Simulation summary

* Y3CuSi2Al3 (space group P-62m): DFT (PBEsol) K<sub>0</sub> 94 GPa
* W<sub>6</sub>Al<sub>2</sub>GaC<sub>3</sub> (tungsten aluminum gallium carbide) (space group Cm): DFT (PBEsol) K<sub>0</sub> 239 GPa
* MgHf<sub>2</sub>Zr intermetallic (space group P4mm): PET-MAD-S 1.6 (machine-learned potential) K<sub>0</sub> 63 GPa
* ZrAlB<sub>4</sub> (zirconium aluminum boride) (space group Pmmm), superlattice, 1/1 stacking: DFT (PBEsol) K<sub>0</sub> 226 GPa
* V2Mo (space group P-3m1): PET-MAD-S 1.6 (machine-learned potential) K<sub>0</sub> 168 GPa
* Cs2Na3LiAsP (space group Pm): DFT (PBEsol) K<sub>0</sub> 16 GPa
* ordered MgZr<sub>0.5</sub>Ti<sub>0.5</sub>O<sub>3</sub> (space group C2/m): DFT (PBEsol) K<sub>0</sub> 192 GPa
* RuLiZn2 (space group Fm-3m): PET-MAD-S 1.6 (machine-learned potential) K<sub>0</sub> 118 GPa
* Zr<sub>3</sub>Zn intermetallic (space group Pmmm): PET-OMat-S (machine-learned potential) K<sub>0</sub> 85 GPa
* Cd<sub>3</sub>Mn<sub>2</sub>SeTe<sub>4</sub> (space group I-4m2): DFT (PBEsol) (remark: not the ground state) K<sub>0</sub> 44 GPa
* ordered MoSe<sub>1.5</sub>Te<sub>0.5</sub> (space group P-6m2): rVV10 K<sub>0</sub> 47 GPa
* SnS<sub>2</sub> (tin sulfide) (space group Fd-3m): PET-OMAD-S (machine-learned potential) K<sub>0</sub> 41 GPa [experiment: SnS2 (P-3m1): bulk modulus 27.9 GPa]
* Cs<sub>3</sub>TeO<sub>4</sub>H (space group P-43m): AM05 K<sub>0</sub> 16 GPa
* MgCN2 (space group R-3m): DFT (r2SCAN) K<sub>0</sub> 108 GPa
* Zr<sub>6</sub>RhSn intermetallic (space group Pm-3): PET-OMat-S (machine-learned potential) K<sub>0</sub> 105 GPa
* Ag3TiF7 (space group R3m): PET-MAD-S 1.6 (machine-learned potential) K<sub>0</sub> 66 GPa
* TaMnFeSn (space group F-43m): PET-OMat-S (machine-learned potential) K<sub>0</sub> 217 GPa
* BaLuCuSe<sub>3</sub> (barium lutetium copper selenide) (space group Cmcm): PET-MAD-S 1.6 (machine-learned potential) K<sub>0</sub> 52 GPa
* ordered CaS<sub>0.2</sub>Se<sub>0.8</sub> (space group Immm): DFT (PBEsol) K<sub>0</sub> 54 GPa
* BaHfV<sub>2</sub>O<sub>8</sub> (barium hafnium vanadium oxide) (space group P-3m1): PET-MAD-S 1.6 (machine-learned potential) K<sub>0</sub> 69 GPa
* Pt2SiGe (space group Pmc21): hybrid DFT (HSE06) K<sub>0</sub> 176 GPa
* Ti<sub>2</sub>GaGe<sub>3</sub> (titanium gallium germanide) (space group Amm2): DFT (PBEsol) K<sub>0</sub> 122 GPa
* ordered Hg<sub>0.8</sub>Zn<sub>0.2</sub>Se<sub>0.2</sub>Te<sub>0.8</sub> (space group R3m): Stillinger-Weber (force field) K<sub>0</sub> 46 GPa
* ordered LaI<sub>0.5</sub>Br<sub>2.5</sub> (space group Cm): rVV10 K<sub>0</sub> 25 GPa